Calculated properties

BLYP predicts that rhombohedral La₃Rh₂ [R3̄, rhombohedral] has a density of states N(E) averaged over approximately E_F ± 0.4 eV of 0.884 states/eV per atom. SCAN gives W2MoCrC4 [Cm] a density of states N(E) averaged over approximately E_F ± 0.4 eV of 0.223 states/eV per atom. GGA-PBEsol predicts that orthorhombic LiGaVS₄ [Imma, orthorhombic] (+1% biaxial strain parallel to (100)) has a density of states N(E) averaged over approximately E_F ± 0.4 eV of 0.453 states/eV per atom, a spin polarisation of the electronic states near the Fermi level of 64.28 %, a maximum atom-resolved spin moment of 0.952 μ_B, a strain energy per atom of 1.252 meV atom⁻¹ and a mean in-plane stress σ_∥ (positive = tensile) of 1.032 GPa. PBE+D3(BJ) predicts that TaW3S7Se [P3m1] (+3% biaxial strain in the (0001) plane) has a density of states N(E) averaged over approximately E_F ± 0.4 eV of 0.181 states/eV per atom, a strain energy per atom of 26.61 meV atom⁻¹ and a mean in-plane stress σ_∥ (positive = tensile) of 7.609 GPa. SCAN predicts that trigonal Cr₂MoO₉ [P3̄m1, trigonal] has a density of states N(E) averaged over approximately E_F ± 0.4 eV of 0.479 states/eV per atom. r²SCAN gives trigonal TaNb₄CrN₆ [P3m1, trigonal] (ε_[112̄0] = +0.8%, uniaxial) a density of states N(E) averaged over approximately E_F ± 0.4 eV of 0.289 states/eV per atom, a strain energy per atom of 1.067 meV atom⁻¹ and a uniaxial normal stress (compression negative) of 4.219 GPa. PW91 predicts that LiLaBi2O7 [I-4m2] (remark: doubtful) has a density of states N(E) averaged over approximately E_F ± 0.4 eV of 0.163 states/eV per atom. r²SCAN predicts that cubic RbTe₂O₆ [Fd3̄m, cubic] (at the lattice parameters of KTe₂O₆) has a density of states N(E) averaged over approximately E_F ± 0.4 eV of 0.059 states/eV per atom. WC predicts that NbWAl10 [P312] (+0.75% biaxial strain in the (0001) plane) (remark: doubtful) has a density of states N(E) averaged over approximately E_F ± 0.4 eV of 0.314 states/eV per atom. GGA-PBE predicts that Pt8Ge3Si5 [Pm] (-0.5% biaxial strain in the (001) plane) has a density of states N(E) averaged over approximately E_F ± 0.4 eV of 0.252 states/eV per atom. LDA gives spinel cobalt(II) orthosilicate (+1.5% biaxial strain parallel to (001)) (remark: doubtful: the average over energy may be far from the value at the Fermi level itself, and can even change the other way) a density of states N(E) averaged over approximately E_F ± 0.4 eV of 0.587 states/eV per atom. r²SCAN gives monoclinic PtIrSi₂ [Pm, monoclinic] (at the lattice parameters of PtNiSi₂) a density of states N(E) averaged over approximately E_F ± 0.4 eV of 0.139 states/eV per atom. LDA predicts that rhombohedral elemental antimony [R3̄m, rhombohedral] (initial space group P21/m) (remark: doubtful) has a density of states N(E) averaged over approximately E_F ± 0.4 eV of 0.425 states/eV per atom. r²SCAN+rVV10 gives tetragonal CaMn₂Pb₂ [I4/mmm, tetragonal] (spins antiparallel between neighbouring (001) planes) a density of states N(E) averaged over approximately E_F ± 0.4 eV of 0.485 states/eV per atom and a maximum atom-resolved spin moment of 4.066 μ_B. r²SCAN predicts that cubic LiNb₂O₄ [Fd3̄m, cubic] has a density of states N(E) averaged over approximately E_F ± 0.4 eV of 0.426 states/eV per atom. GGA-PBEsol predicts that monoclinic SnGe₃Si₂P₈ [Pm, monoclinic] has a density of states N(E) averaged over approximately E_F ± 0.4 eV of 0.188 states/eV per atom. GGA-PBE predicts that hexagonal PdNi [P6̄m2, hexagonal] (spins antiparallel between neighbouring (0001) planes) (remark: doubtful) has a density of states N(E) averaged over approximately E_F ± 0.4 eV of 1.872 states/eV per atom. GGA-PBE predicts that orthorhombic Fe₄O₃F₅ [Amm2, orthorhombic] (ε_[010] = -2.25%, uniaxial) (remark: doubtful) has a density of states N(E) averaged over approximately E_F ± 0.4 eV of 0.361 states/eV per atom and a spin polarisation of the electronic states near the Fermi level of -4.83 %. GGA-PBEsol gives cubic PbBiO₃ [Pm3̄m, cubic] a density of states N(E) averaged over approximately E_F ± 0.4 eV of 0.148 states/eV per atom, a G_Hill of 48.66 GPa, a Young's modulus (Voigt–Reuss–Hill average) of 129.3 GPa, a C11 of 231.3 GPa, a C12 of 72.58 GPa and a C44 of 34.69 GPa. LDA gives WS3 [P6/mmm] a density of states N(E) averaged over approximately E_F ± 0.4 eV of 0.558 states/eV per atom. SCAN gives cubic tantalum(IV) oxide [Pa3̄, cubic] a density of states N(E) averaged over approximately E_F ± 0.4 eV of 0.718 states/eV per atom. vdW-DF-cx predicts that AlB5N4As2 [P3m1] has a density of states N(E) averaged over approximately E_F ± 0.4 eV of 0.288 states/eV per atom. SCAN gives Fe8PtNi3 [P-3m1] (+1.5% uniaxial strain along [0001]) a density of states N(E) averaged over approximately E_F ± 0.4 eV of 0.835 states/eV per atom, a spin polarisation of the electronic states near the Fermi level of -67.80 % and a maximum atom-resolved spin moment of 2.870 μ_B. LDA gives trigonal Sc₂Ge₂Te₅ [P3m1, trigonal] (P3m1 ordering, 36% unlike pairs) a density of states N(E) averaged over approximately E_F ± 0.4 eV of 0.249 states/eV per atom.